First-principles data

| Compound | Space group | System | Functional | Result |
|---|---|---|---|---|
| tantalum tin antimonide Ta6SnSb | Pm-3 | Sn-119 Mossbauer data | DFT (r2SCAN) | δIS (Sn, rel. to CaSnO3 or SnO2) 1.24 mm/s; Mössbauer quadrupole splitting of tin 0.00 mm/s |
| C16H18N2O3S | P-1 | - | r2SCAN+rVV10 | average Bader volume per C atom 9.3 Å^3; average Bader volume per H atom 6.5 Å^3; average Bader volume per O atom 15.9 Å^3; average Bader volume per N atom 11.8 Å^3; average Bader volume per S atom 25.6 Å^3 |
| HfAu4Al3 intermetallic | R-3m | - | DFT (r2SCAN) | interband ε2 at 0.5 eV 69; interband ε2 at 0.75 eV 69; interband ε2 at 1 eV 37; interband ε2 at 1.25 eV 34; interband ε2 at 1.5 eV 30; interband ε2 at 2 eV 27 |
| cesium oxide Cs2O | P-3m1 | - | r2SCAN+rVV10 shifted to the HSE06 gap | theoretical absorption onset relative to the band gap 0.66 eV; absorption threshold for vertical transitions at α = 10 μm⁻¹ 3.38 eV; direct absorption coefficient at 589 nm 0.00 per μm; photovoltaic efficiency limit of a 0.5 μm film from direct optical transitions 5.0 % |
| barium copper beryllium fluoride BaCuBe2F8 | C2/m | - | DFT (r2SCAN) | local magnetic moment on Cu 0.80 μ_B |
| Ba3ZnSb2O9 | P-3m1 | 121Sb Mössbauer spectrum | DFT (r2SCAN) | isomeric shift of Sb referred to InSb 7.60 mm/s; e²qQ for Sb -2.26 mm/s; electric field gradient Vzz at Sb 5.15 ×10²¹ V/m²; Sb quadrupolar asymmetry parameter ηQ 0.00 |
| barium titanium fluoride BaTi2F11 | Ima2 | - | hybrid DFT (HSE06) | theoretical energy band gap 3.13 eV |
| LaY3Rh4 | R-3m | - | DFT (r2SCAN) | real part of the dielectric constant at a wavelength of 633 nm -3.2; ε″(633 nm) 11 |
| SrCa6Ag2 intermetallic | C2/m | - | DFT (r2SCAN) | volume 36.7 Å^3/atom |
| AgScS2O8 | C2/m | - | hybrid DFT (HSE06) | theoretical energy band gap 5.25 eV |
| Mo(S2O5)(SO4) | Cc | - | r2SCAN+U | net spin moment 0.00 Bohr magnetons per atom |
| rubidium sodium scandium iodide RbNa2ScI6 | R3 | - | r2SCAN+rVV10 | volume 39.8 Å^3/atom |
| calcium iridium boride Ca2IrB10 | Pbam | - | DFT (r2SCAN) | shortest B–B bond length 1.67 Å; minimum Ir–B interatomic distance 2.21 Å; minimum Ca–B interatomic distance 2.94 Å |
| lanthanum ruthenium silicide La2Ru2Si | C2/c | - | DFT (r2SCAN) | La 5d orbital occupancy per atom 2.2; centre of gravity of the occupied La 5d states with respect to the Fermi energy -2.24 eV; La 4f orbital occupancy per atom 0.2; centre of gravity of the occupied La 4f states with respect to the Fermi energy -1.60 eV; Ru 4d orbital occupancy per atom 7.4; centre of gravity of the occupied Ru 4d states with respect to the Fermi energy -2.07 eV |
| scandium zirconium nitride ScZr4N | C2/c | - | DFT (r2SCAN) | E_form -0.67 eV/atom |
| Ca3Th2HfP6 | C2/m | - | hybrid DFT (HSE06) | theoretical energy band gap 0.49 eV |
| potassium lithium plutonium sulfide KLiPu2S4 | Cmcm | - | DFT (r2SCAN) | E_form -1.95 eV/atom |
| rubidium potassium thorium chloride RbKThCl6 | P-31c | - | r2SCAN+rVV10 | average Bader volume per Rb atom 28.9 Å^3; average Bader volume per K atom 21.7 Å^3; average Bader volume per Th atom 20.1 Å^3; average Bader volume per Cl atom 37.7 Å^3 |
| Ag3Au8In2 intermetallic | Cmmm | - | DFT (r2SCAN) | electronic density of states at the Fermi level N(EF) 0.29 per eV per atom |
| MnRh3Zn2 | Cmmm | - | DFT (r2SCAN) | net spin moment 0.00 Bohr magnetons per atom |
| NbMnNiIr intermetallic | Pmmm | - | DFT (r2SCAN) | real part of the dielectric constant at a wavelength of 633 nm 9.4; ε″(633 nm) 42 |
| Ho3Ag4Sn4 intermetallic | Immm | - | DFT (r2SCAN) | maximum ρλ over the transport axes 65.5 ×10⁻¹⁶ Ω m² |
| Mg5VRh6 intermetallic | Cmmm | - | DFT (r2SCAN) | theoretical energy band gap 0.00 eV |
| Cd2Sn2AsP3 | C2 | - | GW (G₀W₀@r2SCAN) | theoretical smallest direct gap 0.93 eV; Z factor at the valence band edge 0.75; Z(CBM) 0.76; theoretical electronic band gap Eg with SOC included 0.91 eV; theoretical lowest direct bandgap including spin-orbit interaction 0.91 eV |